crystal; space group; case; functional; result
TaRu3; Pm-3m, No. 221; (111) surface plane, 6.7 Å thick layer; r2SCAN meta-GGA; "average distance from each atom to its closest neighbor 2.665 angstrom; distance between the top and bottom atomic planes of the slab 4.356 angstrom; closest atom–atom distance 2.630 angstrom"
AlB3P4; -; sheet; DFT (PBEsol); "average distance from each atom to its closest neighbor 1.915 angstrom; thickness t measured between outermost atomic centres 0.000 angstrom; unit cell dimension a 6.789 angstrom; mean interatomic distance between boron and its 3 nearest neighbouring atoms 1.898 angstrom; mean interatomic distance between aluminum and its 3 nearest neighbouring atoms 2.160 angstrom"
LaY; R3m, No. 160; (11-20) surface plane, 5.5 Å thick layer; DFT (PBE); "average distance from each atom to its closest neighbor 3.481 angstrom; distance between the top and bottom atomic planes of the slab 3.748 angstrom; closest atom–atom distance 3.396 angstrom"
hexagonal Ag2O; P-3m1; (11-20) surface, 4.6 Å film; r2SCAN meta-GGA; "average distance from each atom to its closest neighbor 2.250 angstrom; distance between the top and bottom atomic planes of the slab 3.274 angstrom; closest atom–atom distance 2.229 angstrom"